Calculated properties

r2SCAN+U+rVV10 gives CsKVCl₆ (No. 8) a nearest neighbours (V–Cl) of 2.31 Å, a nearest neighbours (K–Cl) of 3.31 Å and a nearest neighbours (Cs–Cl) of 3.44 Å.
r2SCAN meta-GGA predicts that Ac2AgPuO8 (P-1) has a nearest neighbours (Pu–O) of 1.86 Å, a nearest neighbours (Ag–O) of 1.97 Å and a nearest neighbours (Ac–O) of 2.41 Å.